r2SCAN+rVV10 gives Sc-doped layered hexagonal GaN (41.7% of cation sites, layers held flat) (clamped to the wurtzite phase's (0001) plane at +3% biaxial strain, one quasi-random Ga28Sc20N48 cell) an average effective coordination number of Ga of 3.8, a mean Ga bond length of 1.970 angstrom, an average effective coordination number of Sc of 4.6, a mean Sc bond length of 2.107 angstrom, an average effective coordination number of N of 4.0 and a mean N bond length of 2.023 angstrom.